Computed values

Within DFT-r2SCAN, an H atom (of a hydroxyl; nearest O at 0.975 and 2.25 Å; its O has Ga at 1.85 Å (which has 4 O), Zn at 1.99 Å (4 O)) at an O vacancy holding two H (charge +2; as one H on metal and a hydroxyl; the missing O was bonded to 1 In, 1 Ga and 2 Zn; nearest metals Ga at 1.8 Å, In at 2.1 Å, Zn at 2.4 Å, Zn at 2.5 Å and In at 3.5 Å) in melt-quenched amorphous InGaZnO₄ (quench rate 270 K/ps) (remark: such values missed their lab check, which had only other elements; a learned potential made the glass) is found to have a ²H QCC (C_Q) of 0.267 MHz and an EFG asymmetry parameter η of 0.03.